monoclinic Rb2TaCl4F2 [C2/m, No. 12] / HSE / computed least direct gap 2.48 eV
triclinic C5H6O4 [P-1, No. 2] / HSE / computed least direct gap 5.18 eV / computed band gap with spin-orbit coupling 5.12 eV
Cu6IrO8Br [Fm-3m] / HSE / computed least direct gap 2.46 eV / computed band gap with spin-orbit coupling 2.44 eV
monoclinic Al2Te2O7 [C2/c, No. 15] / HSE / computed least direct gap 4.24 eV / computed band gap with spin-orbit coupling 4.21 eV / computed least direct gap with spin-orbit coupling 4.22 eV